First-principles data

optB88-vdW predicts that Ag2Te2Se in C2/m, monoclinic has a lowest optical phonon at the zone centre (negative if imaginary) of 42.82 cm⁻¹.